Formula; Space group; Case; Method; Remark; Result
aqueous equilibrium [Ce(H2O)9]⁴⁺ ⇌ [Ce(OH)(H2O)7]³⁺ + H2O + H⁺; -; -; ωB97M-V/C-PCM//B3LYP-D4 with no outer waters and a literature proton hydration energy; the same calculation in ωB97M-V/SMD missed its lab check; pKa at 25 °C -21.1
amorphous Ta2O5 with 4.7 OH per nm², carrying the product of O-H* + MoO2Cl2 → O-MoO2Cl* + HCl; -; reaction MoO2Cl* + H2 → MoHO2* + HCl, 1.27 nm² cell, gas at 10 Pa; transition-state theory on ωB97M-V//r²SCAN+rVV10; "not checked against measurements; one patch of a glass that a learned potential made; the precursor's own reaction is doubtful; the reference surface relaxed to a lower form; the slab has a lower form"; "Arrhenius activation energy of the reaction from the adsorbed state (250 °C) 1.52 eV; log10 of the rate constant of the reaction from the adsorbed state in s⁻¹ (250 °C) -4.5; log10 of the reverse rate constant in s⁻¹ (250 °C) 7.8; log10 of the reaction probability per collision (250 °C) -17.5"
polar Pca2₁ phase of Hf0.5Zr0.5O2 with 6.25 cat.% Ge; -; clamped to the polar phase's (111) plane at -1% biaxial strain, in its own lowest orientation, one quasi-random Hf15Zr15Ge2O64 cell; HSE06 on r²SCAN+rVV10 geometries; not checked against measurements; energy relative to the polar Pca21 film 0.0 meV per formula unit
CHNH* → HCN* + H* on the Al-terminated Al3Ta(110) surface; -; -; harmonic transition-state theory on optB88-vdW//rev-vdW-DF2; the same calculation in rev-vdW-DF2 missed its lab check on barriers; "log10 of the forward rate constant in s⁻¹ (200 °C) -1.6; log10 of the forward rate constant in s⁻¹ (300 °C) 0.9; log10 of the forward rate constant in s⁻¹ (400 °C) 2.7; log10 of the backward rate constant in s⁻¹ (300 °C, per site at unit coverages) 4.3"
α-Al2O3; -; interstitial carbon, charge +1, spin 1/2, about C1 symmetry, nucleus: Al with 5 O at 1.80 to 2.06 Å and 1 C at 1.86 Å, 1.86 Å from the atom with the most spin; DD-PBE0 on HSE06 geometries; "this charge is never the stable one; the isotropic part lacks core polarization"; "isotropic ²⁷Al hyperfine coupling a -25.8 MHz; axial ²⁷Al hyperfine coupling b (A∥ = a + 2b) 2.95 MHz"
amorphous SiO2 surface carrying 4.1 × 10¹⁴ OH/cm²; -; band of the antisymmetric deformation of SiH3 bonded to O (2 modes per cell) at the reacting site after the step O-H* + SiH3(NiPr2) → O-SiH3* + HNiPr2, 1.5 nm² cell; GGA-PBEsol; "not checked against measurements; one small patch, and a learned potential made the glass; the product may have lower forms; rough, from few k-points"; infrared intensity (per cell, summed over both in-plane directions) 49 km/mol
InGaZnO4; P2/m; Al on Ga's site next to a vacancy of O, with its cations ordered, on the O site with 1 Ga + 3 In neighbours at a mean 2.15 Å, net spin 0 μB at charge +2 and 1 μB at charge +1; HISS + one-dimensional multiphonon theory with HSE06 coupling; "one charge is never the lowest (negative U); the pair isn't bound at some charges; from an extrapolated curve; near or past the s-wave limit, so it only shows fast capture; such values missed their lab check badly, and real capture can be far faster"; direct multiphonon capture cross-section at 300 K (electron capture at charge +2) 6.6e-13 cm²
ScPdSn; P-62c; r2SCAN structure; HSE06 + Boltzmann transport with a constant mean free path; not checked against measurements; "transverse orbital magnetoresistance Δρ/ρ (averaged over three axes, with field times mean free path at 100 T nm) 2.9 %; transverse orbital magnetoresistance Δρ/ρ (averaged over three axes, with field times mean free path at 1000 T nm) 63 %; longitudinal orbital magnetoresistance Δρ/ρ (averaged over three axes, with field times mean free path at 100 T nm) 0.83 %; longitudinal orbital magnetoresistance Δρ/ρ (averaged over three axes, with field times mean free path at 1000 T nm) 15 %"
bilayer of a-Y2O3 on top of a-SiO2; -; "O atom (bonded to 2 Si at 1.63 to 1.71 Å and 1 Y at 2.41 Å; 1.2 Å into the amorphous SiO2 from the interface) in a stack"; HSE06 ΔSCF; "atoms' shifts narrowly missed their lab check; one small model of the interface; includes this model's interface dipole"; core-level O 1s binding-energy shift (relative to the mean line inside the amorphous Y2O3) 3.03 eV
CoF(g) + e⁻ → Co(g) + F⁻(g); -; -; CCSD(T)//ωB97X-D3(BJ); "not checked against measurements; a ground state's spin is unsure"; thermochemical threshold energy at 0 K 1.48 eV
dicobalt hexacarbonyl tert-butylacetylene adsorbed on fluorinated monoclinic HfO2(-111), with 18.3 F per nm²; -; coverage 0.76 per nm², intact; r²SCAN+rVV10; "the surface is metastable, as it has a lower form; a bond of the surface opens"; "net Bader charge on the adsorbate 0.07 e; vacuum level shift on adsorption -0.97 eV"
Pbcn-phase Hf0.5Zr0.5O2; -; clamped to the polar phase's (001) plane at -2% biaxial strain, in its own lowest orientation, one quasi-random Hf16Zr16O64 cell; GGA-PBEsol; not checked against measurements; energy relative to the polar Pca21 film 50.9 meV per formula unit
gaseous ZnMe(NiPr2); -; name: (diisopropylamido)(methyl)zinc; PBE0-D3(BJ)//ωB97X-D3(BJ); not checked against measurements; "vertical ionization energy 7.11 eV; adiabatic ionization energy 6.88 eV"
Pt; Fm-3m; free-standing 1.72 nm diameter [110] nanowire, 43 atoms per repeat; PBEsol + non-self-consistent spin-orbit coupling; -; density of states at the Fermi level 1.84 states/(eV atom)
bare WC(0001), ending in W; -; recoil ejection of C from the surface, kick along the outward normal to the C atom, which has 6 C-W bonds to the surface and lies 1.35 Å below the highest atom, 0.88 nm² cell at 0 K, one trajectory after a recoil of 12.58 eV; r²SCAN molecular dynamics; -; "kinetic energy of the C along the normal (at 3.9 fs) 10.16 eV; kinetic energy of the C along the normal (at 8.64 fs) 5.74 eV; kinetic energy of the C along the normal (at 13.6 fs) 5.19 eV; kinetic energy of the C along the normal (at 18.96 fs) 8.10 eV; kinetic energy of the C along the normal (at 22.82 fs) 8.37 eV; kinetic energy of the C along the normal (at 27.75 fs) 6.04 eV"
Pca2_1 Hf0.5Zr0.5O2 (011) slab in vacuum (10 cation layers); -; polar axis c, Hf and Zr in alternate planes, bare; r²SCAN+rVV10; "not checked against measurements; it may have no barrier to the lower form; only metastable"; "mean bond length of O bound to 2 cations (at the polarization's positive face) 2.00 Å; mean Bader charge of O bound to 2 cations (at the polarization's positive face) -1.26 e; mean bond length of O bound to 3 cations (at the polarization's positive face) 2.16 Å; mean Bader charge of O bound to 3 cations (at the polarization's positive face) -1.34 e"
gaseous 2-C4F8; -; name: (E)-octafluoro-2-butene; ωB97X-D3(BJ); -; "least positive Hirshfeld charge on one F atom -0.07 e; most positive Hirshfeld charge on one F atom -0.03 e; least positive Hirshfeld charge on one C atom 0.01 e; most positive Hirshfeld charge on one C atom 0.21 e"
8-cation-layer α-Ga2O3(01-12) slab (corundum, R-3c) in vacuum; -; indexed on a 5.0 × 5.0 × 13.4 Å cell, with 1 HF taken up on each face per 27 Å² cell; r²SCAN+rVV10; not checked against measurements; "mean bond length of F bound to 1 cation (at the surface) 1.82 Å; mean Bader charge of F bound to 1 cation (at the surface) -0.76 e; mean bond length of O bound to 3 cations (at the surface) 1.93 Å; mean Bader charge of O bound to 3 cations (at the surface) -1.27 e; mean bond length of O bound to 4 cations (at the surface) 2.01 Å; mean Bader charge of O bound to 4 cations (at the surface) -1.30 e"
cubic GaAs; -; substitutional erbium impurity at the gallium site, neutral; PBEsol (partly with r²SCAN force constants) + T-matrix; "not checked against measurements; from a small supercell, whose images affect the defect strongly"; resonant phonon-scattering frequency 1.2 THz
non-polar Pbcn phase of Hf0.5Zr0.5O2 with 12.5% of the cations replaced by Sb and 3.12% of the O sites vacant for charge compensation; -; stress-free, one quasi-random Hf14Zr14Sb4O62 cell; r²SCAN+rVV10; not checked against measurements; energy relative to the polar Pca21 phase 62.6 meV per formula unit
gas-phase dissociation AuMe2 → AuMe + CH3; -; -; CCSD(T)//ωB97X-D3(BJ); not checked against measurements; bond dissociation energy at 0 K 0.98 eV
reaction Co(cyclo[CCHCHCHCH])* → Co* + cyclo[CCHCHCHCH]* on Co/Si-terminated CoSi(100) precovered with 15.4 Si per nm²; -; 1.17 nm² cell; RPBE//rev-vdW-DF2; "the surface itself rearranges; the barrier may be too high, as the path starts above the reactants' lowest state; the saddle has no imaginary mode on a rigid slab"; activation barrier from the adsorbed reactant 2.01 eV
clean Cu(111); -; "reaction Hf(NO3)4 → HfN4O12* (with its ring open) at a full inhibitor layer of aniline (bound by aniline → C6H6N* + ½ H2; 5.4 per nm²), less one molecule per cell,, 1.48 nm² cell"; rev-vdW-DF2//r²SCAN+rVV10; not checked against measurements; reaction energy (from the separated reactants to the adsorbed products) 0.14 eV
orthorhombic (Pca2_1) Hf0.5Zr0.5O2(111) ferroelectric capacitor with Ru(0001) electrodes at zero bias; -; 6 cation planes thick, ordered alloy, hcp Ru strained to fit the film, abrupt single-domain model, polarization counted from cubic fluorite, with La in place of all the outermost cations and 1/2 O removed for each outermost cation at its top interface, polarized toward the top interface; PBEsol on r²SCAN+rVV10 geometries; the same calculation in HSE06 missed its lab check; "electron barrier (interface that the polarization points away from) 1.50 eV; electron barrier (interface that the polarization points toward) 1.94 eV; hole barrier (interface that the polarization points away from) 2.45 eV; hole barrier (interface that the polarization points toward) 2.01 eV"